| formula | space group | case | method | remark | result |
|---|---|---|---|---|---|
| (CH$_3$)$_3$CN overlayer on tetragonal WSi$_2$(112) with Si termination | - | periodic surface cell of 1.66 square nanometres | r2SCAN+rVV10//rev-vdW-DF2 | not checked against measurements; the surface itself rearranges | adsorbate formation energy, averaged over all adsorbates at 3.6/nm², with respect to CH$_4$(g), NH$_3$(g) and H$_2$(g) 2.55 eV |
| amorphous oxide with a metal composition of In:Ga:Zn = 1:1:4 | - | In atom (bonded to 5 O; 3.93 Å from the defect) at an O vacancy holding one H (charge -1; as H on metal; the missing O was bonded to 1 In and 3 Zn; nearest metals Ga at 1.5 Å, In at 1.8 Å, Zn at 2.5 Å, Zn at 2.6 Å and Zn at 3.3 Å) | LAK on r2SCAN geometries | such values missed their lab check, which had only other elements; a learned potential made the glass; metals trap two of the electrons, and in HSE06 such forms are almost never as stable as charge +1 | indium-115 quadrupolar coupling C_Q -176 MHz |
| the gas-phase dissociative ionization e⁻ + Te(OH)(OMe) → Te(OH)⁺ + OCH3 + 2 e⁻ | - | - | ωB97M-V//ωB97X-D3(BJ) | not checked against measurements | thermochemical threshold E$_{th}$(0 K) 10.90 eV |
| the gas-phase reaction MoH(NMe2)3 → Mo(NMe2)2 + HNMe2 | - | - | ωB97M(2)//PBE0-D3(BJ) | not checked against measurements; the saddle lies below the separated products; a ground state's spin is unsure; the products need a change of spin | one-step activation enthalpy at 298 K 165.5 kJ/mol |
| gas-phase reaction [Ca(NMe2)2]2 → 2 Ca(NMe2)2 | - | - | ωB97M(2)//PBE0-D3(BJ) | not checked against measurements | enthalpy of dissociation at 298 K 277.8 kJ/mol |
| the gas-phase dissociative electron attachment e⁻ + FeI2(CO) → FeI(CO)⁻ + I | - | - | CCSD(T)//ωB97X-D3(BJ) | not checked against measurements | thermochemical threshold E$_{th}$(0 K) 0.51 eV |
| cluster of 3 copper atoms on the (101) face of α-cristobalite SiO$_2$ bearing 4.9 silicon-hydrogen bonds per square nanometer | - | most stable of the structures adsorbed flat | r2SCAN+rVV10 | the flat form may be barely stable, or a saddle | d$_{min}$(Cu-Cu) in the cluster 2.27 Å; shortest bond length to surface H 1.63 Å; total Bader charge of the cluster -0.01 e; μ$_{spin}$(cluster), Hirshfeld 0.8 Bohr magnetons; cluster–substrate binding energy excluding the relaxation of the detached cluster (positive = bound) 1.29 eV |
| amorphous-phase InGaZnO$_4$ | - | O atom (bonded to 1 In, 1 Ga and 1 Zn at 1.84 to 2.10 Å), sample 6, generated by quenching, no defect introduced | r2SCAN with semicore states | such values missed their lab check; a learned potential made the glass; the sign means little, as η is near 1 | NQCC C_Q for ¹⁷O -5.42 MHz |
| an isolated pair of neutral Ga and Au atoms | - | lowest electronic state found, relative to the separate atoms | scalar-relativistic MP2 | not checked against measurements | interaction energy at a separation of 1.5 Å 16.65 eV; interaction energy at a separation of 1.6 Å 8.934 eV; interaction energy at a separation of 1.8 Å 0.855 eV; interaction energy at a separation of 2 Å -2.287 eV; interaction energy at a separation of 2.2 Å -3.319 eV |
| Al interstitial in a-La$_2$Si$_2$O$_7$ | - | q = +3, average of the lowest-energy sites of the cells | DFT-r2SCAN | a learned potential made the glass | Bader charge on the Al atom 2.58 e; total spin moment M$_{tot}$ 0 Bohr magnetons |
| CH$_3$_ad → CH$_2$_ad + H_ad on Mo(110) with a pre-existing CH$_3$ adlayer of density 5.3 nm⁻² | - | periodic surface cell of 1.12 square nanometres | harmonic transition-state theory on RPBE//rev-vdW-DF2 | the layer rearranges into a higher form than its reference, and a lower one may exist | log10 k$_b$ (s⁻¹ per site, unit coverages) at 300 °C 4.4 |
| gas-phase reaction Cu(OEt) → Cu(OH) + C2H4 | - | - | transition-state theory on PBE0-D3(BJ) | not checked against measurements | base-10 logarithm of the high-pressure limiting rate constant (in s⁻¹) at 200 °C -9.7; base-10 logarithm of the high-pressure limiting rate constant (in s⁻¹) at 300 °C -5.7; base-10 logarithm of the high-pressure limiting rate constant (in s⁻¹) at 400 °C -2.9 |
| alpha-aluminum oxide | R$\bar{3}$c | gallium dopant on an aluminum site adjacent to a carbon dopant on an aluminum site, q = +1, point group C1 | PBEsol at r2SCAN's lattice | - | average distance between the defect C atom and 3 neighboring O atoms 1.301 Å |
| an isolated pair of neutral Os and Pb atoms | - | lowest electronic state found, relative to the separate atoms | scalar-relativistic r2SCAN | not checked against measurements | interaction energy at a separation of 1 Å 363.3 eV; interaction energy at a separation of 1.1 Å 232.5 eV |
| amorphous TiO$_2$ surface with an OH density of 4.1 nm⁻² | - | MoCl5 adsorbed on a full inhibitor layer of trimethoxy(propyl)silane (bound by Si(nPr)(OMe)3 + H* → SiC5H13O2* + CH4O; 2.0 per nm²), 1.46 nm² periodic slab model | transition-state theory on r2SCAN+rVV10 | not checked against measurements; one patch of a glass that a learned potential made; with estimated vibrations | Arrhenius activation energy of molecular desorption at 400 °C 0.65 eV; log10 of the prefactor of molecular desorption in s⁻¹ at 400 °C 16.5; base-10 logarithm of the rate constant for desorption of the intact molecule in s⁻¹ at 250 °C 10.3; base-10 logarithm of the rate constant for desorption of the intact molecule in s⁻¹ at 400 °C 11.7; base-10 logarithm of the rate constant for desorption of the intact molecule in s⁻¹ at 550 °C 12.6 |
| diamond cubic silicon | - | Si vacancy, q = +2, no scattering by free electrons or holes | PBEsol (partly with r2SCAN force constants) + T-matrix and Boltzmann transport | the same calculation in r2SCAN missed its lab check on dopants that give free carriers; the change in the bonds probably reaches beyond the atoms calculated; from a small supercell, whose images affect the defect strongly; a lower structure may have been missed; this charge state may not be the stable one; rough, as an atom is too loosely held to be harmonic; sensitive to a small gap between the defect's levels | critical defect concentration for a 10% drop in κ$_L$ at 300 K 9e+17 per cm³; critical defect concentration for a 50% drop in κ$_L$ at 300 K 2.5e+19 per cm³ |
| NiAl (nickel monoaluminide) | Pm$\bar{3}$m | P at a vacancy trap on the Al sublattice | r2SCAN+rVV10 on rescaled r2SCAN geometries | not checked against measurements; the lone vacancy reconstructs, with one Ni atom moved from its own site to a site of Al | log10 of the vacancy concentration per host atom required to trap 50% of the P at 100 °C -73.8; log10 of the vacancy concentration per host atom required to trap 50% of the P at 400 °C -40.3; log10 of the vacancy concentration per host atom required to trap 50% of the P at 800 °C -24.8 |
| SiPh(OMe)3 adsorbed on bare TiN(100) | - | coverage 0.56 per nm², intact | rev-vdW-DF2 | - | length of the shortest adsorbate-to-surface C-Ti bond 2.31 Å |
| amorphous oxide with a metal composition of In:Ga:Zn = 5:1:3 | - | In atom (bonded to 6 O; to 5 O without the defect; 3.87 Å from the defect) at an O vacancy (charge 0; the missing O was bonded to 1 Ga and 2 Zn; nearest metals Ga at 1.6 Å, Zn at 1.7 Å, Zn at 1.8 Å, In at 3.0 Å and Ga at 3.4 Å) | LAK on r2SCAN geometries | such values missed their lab check, which had only other elements; a learned potential made the glass | indium-115 quadrupolar coupling C_Q -172 MHz |
| monoclinic gallium(III) oxide | - | sulfur dopant on an oxygen site adjacent to a fluorine dopant on an oxygen site, charge +1, on the O site with 3 Ga at 1.84 to 1.94 Å, atom: F with 3 Ga at 1.95 to 2.22 Å, part of the defect | HSE06 ΔSCF on r2SCAN geometries | such values missed their lab check, which had only other elements | F 1s core-level shift with respect to F_O in the +1 charge state -0.13 eV |
| zinc blende gallium(III) arsenide | - | phosphorus dopant on a gallium site, neutral defects at 1e20 cm⁻³ | r2SCAN + T-matrix and Boltzmann transport | this method missed its lab check | κ$_{ph}$ at T = 200 K 21.0 W/(m K); κ$_{ph}$ at T = 400 K 13.2 W/(m K); κ$_{ph}$ at T = 600 K 9.69 W/(m K) |
| reaction NH$_3$* + F* → NH$_2$* + HF* on Al-terminated RuAl(100) | - | - | harmonic transition-state theory on RPBE//rev-vdW-DF2 | a lower minimum lies just before the saddle | log10 of the forward rate constant in s⁻¹ at 200 °C, per site at unit coverages -5.1; log10 of the forward rate constant in s⁻¹ at 300 °C, per site at unit coverages -2.1; log10 of the forward rate constant in s⁻¹ at 400 °C, per site at unit coverages 0.1 |
| an interstitial N2 molecule in amorphous In-Ga-Zn oxide (In:Ga:Zn = 2:1:2) | - | at a site beside a void where it rests at charge 0 as an N2 molecule, with N bonded to In at 2.48 Å, and N bonded to Zn at 2.38 Å, Fermi level at the conduction band minimum, against N2 gas | HISS | a learned potential made the glass; not checked against measurements; without dispersion; one site in one model; includes a lasting rearrangement of the glass | energy required to form the defect in charge state 0 1.46 eV |
| gaseous Al(iBu)2 | - | name: diisobutylaluminium | ωB97X-D3(BJ) | - | center-to-ligand Al-C separation 1.981 Å; ∠C–Al–C 118 degrees |
| hydroxylated monoclinic ZrO2(-111), with 4.5 bridging OH per nm² | - | reaction [C5H13O2Si]* + Hf(NMe2)4 → NMe2* + [C5H13O2Si]Hf(NMe2)3* (Hf(NMe2)4 = tetrakis(dimethylamido)hafnium) at a full inhibitor layer of trimethoxy(propyl)silane (bound by Si(nPr)(OMe)3 + H* → SiC5H13O2* + CH4O; 2.3 per nm²), 1.33 nm² cell, gas at 10 Pa | transition-state theory on ωB97M-V//r2SCAN+rVV10 | not checked against measurements; from a constrained structure, not a true saddle; the final products' energy is unknown; with estimated vibrations | log10 of the site-normalized net reaction rate in s⁻¹ at 150 °C, with competing channels neglected -43.9; log10 of the site-normalized net reaction rate in s⁻¹ at 250 °C, with competing channels neglected -37.1; log10 of the site-normalized net reaction rate in s⁻¹ at 350 °C, with competing channels neglected -32.4 |
| amorphous In-Ga-Zn oxide (In:Ga:Zn = 1:3:6) | - | Ga atom (bonded to 4 O at 1.76 to 1.96 Å), defect-free, quenched sample 1 | r2SCAN with semicore states | such values missed their lab check; a learned potential made the glass | quadrupole interaction constant C_Q of the ⁷¹Ga nucleus -36.5 MHz |
| YPd$_2$Al | P6$_3$/mmc | cell and coordinates from the r²SCAN meta-GGA | r2SCAN + Boltzmann transport with a constant mean free path | this method missed its lab check; the mean Hall coefficient's sign depends on the scattering that is assumed; the bands' parts of the mean Hall coefficient nearly cancel, so unequal scattering could change even its sign | ordinary R$_H$ at 295 K (H ∥ a, low-field limit, negative if electron-like) -1.14 ×10⁻¹⁰ m³/C; low-field ordinary Hall coefficient R$_H$ at 295 K for B ∥ c -0.004 ×10⁻¹⁰ m³/C; direction-averaged initial slope dρ_H/dB of the ordinary Hall resistivity at 295 K (negative if electron-like) -0.759 ×10⁻¹⁰ m³/C |
| gas-phase reaction SiH3CH3 → SiHCH3 + H2 | - | - | PBE0-D3(BJ) | - | transition-state imaginary frequency, given as a positive number 1050 cm⁻¹; shortest Si-H distance in the transition state (breaking bond) 1.535 Å; longest Si-H distance in the transition state (breaking bond) 1.661 Å; hydrogen–hydrogen distance in the transition state (bond being made) 1.094 Å |
| MoI$_4$* + SiI$_3$* → MoI$_3$* + SiI$_4$* on Mo$_3$Si(110) (Si termination) | - | - | harmonic transition-state theory on optB88-vdW//rev-vdW-DF2 | the same calculation in rev-vdW-DF2 missed its lab check on barriers; close to its periodic image, so may depend on the cell's size | log10 of the forward rate constant in s⁻¹ at 200 °C, per site at unit coverages 3.6; log10 of the forward rate constant in s⁻¹ at 300 °C, per site at unit coverages 5.2; log10 of the forward rate constant in s⁻¹ at 400 °C, per site at unit coverages 6.3; log10 k$_b$ (s⁻¹ per site, unit coverages) at 300 °C 2.8 |
| aqueous [Ni(HS)(H2O)5]⁺ | - | octahedral, triplet; ligand, in any protonation state: sulfide | ωB97M-V/SMD//B3LYP-D4 with no outer waters | - | highest occupied molecular orbital (HOMO) energy -8.363 eV; LUMO level (possibly a diffuse orbital) 0.453 eV; ΔE$_{solv}$ (continuum model) -332.2 kJ/mol; dipole moment about the center of mass 7.98 D |
| *AlH(CH$_3$)Cl → *AlH(CH$_3$) + *Cl on the Al/Rh-terminated RhAl(110) facet | - | - | r2SCAN+rVV10//rev-vdW-DF2 | the same calculation in rev-vdW-DF2 missed its lab check | E$_a$ from the adsorbed reactant 0.05 eV; energy of the activated complex relative to the reactant in the gas phase -2.93 eV |
| CuAl$_2$ (copper dialuminide) | I4/mcm | O_i–O_i defect pair, θ structure, 96-site supercell, solute spacing 4.42 Å, coordination shells sharing no host atom, 4 Al around each O | DFT-r2SCAN | not checked against measurements | binding energy E$_b$ (positive values indicate an attractive interaction) -0.083 eV |